Se substituting for O in monoclinic ZrO$_2$ (charge -1, spin 1/2, on the O site with 3 Zr at a mean 2.09 Å, about C1 symmetry, nucleus: Zr with 7 O at 2.06 to 2.31 Å, 5.59 Å from the atom with the most spin) was studied in PBEsol on HSE06 geometries (remark: not checked against measurements), where its C$_Q$(⁹¹Zr) equals -25.2 MHz. Pt on Mg's site in MgZn3Se4 in P-43m (an ordered alloy) was studied in r2SCAN with HSE06 band edges (remark: spin-orbit coupling matters here, and is left out; less sure for a partly filled d or f shell; the host's gap may be too narrow), where its E(+1/0) - E$_{VBM}$ equals 0.94 eV, its E$_{CBM}$ - E(+1/0) equals 1.69 eV, its E(0/−1) - E$_{VBM}$ equals 1.87 eV and its E$_{CBM}$ - E(0/−1) equals 0.77 eV. The reaction In(CH3)2* → InCH3* + CH3* (decomposition of an adsorbed fragment; the group's CH3 moves to a surface As atom that is bonded to its site, and its In atom bonds to a surface As atom that is two bonds from its site) at a threefold atom at the trench's edge and the dimer atom that it bears (Ga-CH3 and As-In(CH3)2) on otherwise clean GaAs(001) with the β2(2×4) reconstruction (2.55 nm² cell) was studied in HSE06-D3(BJ)//r2SCAN+rVV10 (remark: r2SCAN+rVV10 missed its lab check on barriers; other bonds change too; the saddle covers only part of the step; the surface rearranged as it relaxed), where its energy barrier equals 2.33 eV. Within dielectric-dependent r2SCAN hybrid on r2SCAN geometries, Ge-site Bi impurity at the 90-degree Shockley partial dislocation in Ge in Fd-3m, No. 227 (Burgers vector 1/6⟨112⟩, line along ⟨110⟩, glide plane (111), core structure: glide set, with the double-period reconstruction, one defect per 16.1 Å of line) (remark: the same calculation in r2SCAN missed its lab check in Si; an electronic state is unsure) is found to have a defect–dislocation interaction energy at defect charge q = +1, with attraction counted as positive of 0.39 eV. Within r2SCAN+rVV10, the band of the C-H stretch of CH bonded to two C and Hf (10 modes per cell) at the reacting site after the step O-H* + HfCp2Cl2 → O-Hf(C5H5)2Cl* + HCl on hydroxylated α-cristobalite SiO$_2$(101) (single silanols, 4.9 OH/nm²) (1.6 nm² cell) (remark: not checked against measurements; the product may have lower forms) is found to have an IR intensity per cell from the dynamic dipole normal to the surface of 14 km/mol. gaseous MgCp(iPr) (name: (cyclopentadienyl)(isopropyl)magnesium) was studied in r2SCAN-D4//ωB97X-D3(BJ) (remark: not checked against measurements; the ion is at best metastable), where its adiabatic electron affinity equals 0.10 eV and its vertical detachment energy of the anion equals 0.53 eV. Within DFT (r2SCAN), a self-supporting film (orientation (100), thickness 3.08 nm) of TaN in Fm-3m, No. 225 (14 atomic layers) (remark: this method missed its lab check on elements' work functions; partly reconstructed from the ideal cut) is found to have a Φ of 3.03 eV. Within detailed balance with unit sticking on r2SCAN+rVV10//rev-vdW-DF2, Co(tmeda)Cl2 adsorbed on Co/Si-terminated CoSi2(110) (tmeda: tetramethylethylenediamine) (remark: the same calculation in rev-vdW-DF2 missed its lab check on binding energies; some starts fell apart, so it may be short-lived) is found to have a log10 of the desorption rate constant in s⁻¹ at 200 °C of 0.9, a log10 of the desorption rate constant in s⁻¹ at 300 °C of 4.2 and a log10 of the desorption rate constant in s⁻¹ at 400 °C of 6.5. Mg on Zn's site next to W on In's site in InGaZnO4 in P2/m (Ga and Zn ordered in rows, charge +1, spin 1, on the In site with 6 O at a mean 2.19 Å, about C1 symmetry, nucleus: O with 1 W at 2.02 Å, 1 Mg at 2.05 Å and 2 In at 2.20 to 2.26 Å, 2.02 Å from the atom with the most spin) was studied in DD-PBE0 on HSE06 geometries (remark: sensitive to the k-mesh), where its ¹⁷O isotropic hyperfine coupling constant equals -1.41 MHz, its uniaxial hyperfine constant b of the oxygen-17 nucleus (A∥ = a + 2b) equals -2.92 MHz, its eQV_zz/h at the ¹⁷O nucleus equals 1.77 MHz and its Voronoi spin population of the atom equals 0.050 electrons. Within DFT (r2SCAN), interstitial O in amorphous In-Ga-Zn oxide (In:Ga:Zn = 3:2:1) (at a site where it rests at charge 0 as a peroxide ion, with O bonded to Ga at 1.89 Å, Ga at 2.06 Å, and O bonded to Ga at 2.08 Å, In at 2.15 Å, In at 2.34 Å) (remark: a learned potential made the glass; not checked against measurements, and a related check on crystals missed; the RPA puts such levels lower in energy; one site in one model) is found to have an E$_{CBM}$ - E(0/−2) of 0.77 eV. an isolated nitrogen atom on freestanding graphene with a one-ring, six-atom nanopore whose 6 rim carbons are replaced by oxygen was studied in transition-state theory on r2SCAN+rVV10 (remark: not checked against measurements; bonds of the sheet break open; only between two bound sites, not for getting free; leaving the opening costs more; rough, by a factor of ten or more; no tunnelling), where its lg(k$_{cross}$/s⁻¹) for the barrier through the sheet (from the landing site, 25 °C) equals 5.6, its log₁₀ of the TST pre-exponential factor in s⁻¹ for through-sheet crossing from the landing site, 25 °C equals 13.1, its lg(k$_{cross}$/s⁻¹) for the barrier through the sheet (from the landing site, 400 °C) equals 9.8 and its log₁₀ of the TST pre-exponential factor in s⁻¹ for through-sheet crossing from the landing site, 400 °C equals 13.1. Within PBE0-D3(BJ)//ωB97X-D3(BJ), gaseous Te(NH2)(NHtBu) (name: amido(tert-butylamido)tellurium) (remark: not checked against measurements; the ion is at best metastable) is found to have an adiabatic ionization energy of 7.09 eV. Within B3LYP-D4/C-PCM, the third intermediate in the aqueous cleavage of the V-O bond of VO(OH)2-OVO(OH)2 (a cluster model of V2O5) by HF2⁻ (3 further explicit waters, etchant at 1 mol/L, a path on which the metal first binds the new group; at this point: with the bond whole and a new group other than water on the metal) is found to have a V–O distance to the leaving group of 2.249 angstrom. Within HISS, an O vacancy near the interface of amorphous Al2O3 on amorphous InGaZnO4 (0.4 Å into the amorphous Al2O3 from interface 2) (remark: one site in one model; one charge is only metastable; the defect moves or rebonds away from this site; includes a wider rearrangement of the stack; an unsure charge correction; a lower structure may be missing; the same calculation in HSE06 missed its lab check) is found to have a thermodynamic transition level ε(+2/0) relative to the valence band maximum of amorphous InGaZnO$_4$ of 4.44 eV. A surface Ga atom (bonded to 3 O, and to Cl of the adsorbate; level with the adsorbate-free surface's top heavy atom) beside reacted Cl2 (split into Cl (on O) and Cl (on Ga)) on bare (010) β-Ga$_2$O$_3$ (coverage 0.73 per nm²) was studied in r2SCAN ΔSCF on r2SCAN+rVV10 geometries (remark: its lab check passed, but had no case like this; the surface is metastable, as it has a lower form; its calibration, in a metal, may not carry over; other products may be lower), where its Ga 2p3/2 binding energy (referenced to the vacuum level of the adsorbate-free surface, calibrated to one measured line) equals 1124.16 eV. Within DFT (r2SCAN), C substituting for Al in alpha-Al$_2$O$_3$ (net spin 1 μB at charge 0 and 0 μB at charge -1) (remark: it has rearranged away from the named sites; such barriers missed their lab check, and real ones can be far lower) is found to have a classical activation energy for electron capture at charge 0, from the CC diagram of 0.01 eV, a Marcus-theory energy barrier to electron capture, initial charge 0 of 0.01 eV and an E$_b$ (Marcus), hole capture, q = -1 of 0.23 eV.